DFT-PBEsol run on yttrium hexaboride (YB₆) (Pm-3m) finished: density = 3.772 g/cm³, mean distance to the nearest neighbour = 1.817 Å, lattice constant a = 4.076 Å, mean distance from the Y site to its 24 nearest neighbours = 2.994 Å; vs lab value: density = 3.723 g/cm³ (X-ray density), a = 4.102 Å (CaB6 type, single crystal, X-ray diffraction)
MACE-MPA-0 (machine-learned potential) run on PtCoGeSi (P4mm), cell parameters taken from PtTiGeSi finished: shear modulus (Hill average) = 24.86 GPa, Young's modulus (Hill average) = 68.07 GPa, elastic constant C11 = 121.5 GPa, elastic constant C12 = 86.65 GPa, elastic constant C13 = 78.00 GPa, elastic constant C33 = 84.38 GPa
CAM-B3LYP run on Rb₂CdGeTe₄ (I-42m) finished: calculated smallest direct gap = 4.321 eV
DFT-PBEsol run on VO (P4/nmm) finished: energy of formation = -1.76 eV/atom; vs lab value: VO (face-centred cubic, Fm-3m): formation enthalpy = -431.8 kJ/mol (298 K)
OFR2 run on Pd₅Cu₄ (I4/mmm), biaxial ε∥ = +2%, (100) plane finished: calculated band gap = 0.00 eV
PET-OMat-S (machine-learned potential) run on Co₆Pd₅Ni (Immm) (remark: doubtful: it relaxed to a cell whose proportions differ from the given one's by over 8%) finished: lowest optical phonon at the zone centre (negative if imaginary) = 95.82 cm⁻¹
HSE12s run on Rh₂Mg₃ (P-3m1) finished: volume = 17.5 Å³/atom
mBEEF run on Y₆AsP₄Bi (C2/m) finished: density of states within about 0.4 eV of the Fermi level = 0.096 states/eV per atom
DFT (LDA) run on ordered GaAs₀.₇₅Sb₀.₂₅ (P-4m2) (remark: doubtful: it includes the strain energy of another functional's geometry) finished: energy of formation = -0.24 eV/atom
DFT-HSE06 run on strontium thioaluminate (SrAl₂S₄) (I422), cell parameters taken from BaAl₂S₄ finished: mean distance to the nearest neighbour = 2.412 Å, mean distance from the Sr site to its 8 nearest neighbours = 3.301 Å
DD-r²SCANH run on AgBC4N4 (P-43m), -1.6% uniaxial strain along [001] finished: calculated band gap = 8.47 eV
DFT-HSE06 run on LiMgLa2Co2Si4 (C222) finished: calculated band gap = 0.00 eV
DFT-r2SCAN run on Ba2IrO4 (I4/mmm), -1% biaxial strain in the (001) plane finished: strain normal to the (001) plane = 0.633 %
DFT-PBEsol run on RbMgInTe₂ (Cmme), cell parameters taken from RbMgAuTe₂ finished: density of states within about 0.2 eV of the Fermi level = 0.471 states/eV per atom
PET-OMAD-S (machine-learned potential) run on calcium metavanadate (CaV₂O₆) (C2/m) finished: volume = 14.8 Å³/atom
PET-OMat-S (machine-learned potential) run on YLuSi₂ (Amm2) finished: volume = 21.0 Å³/atom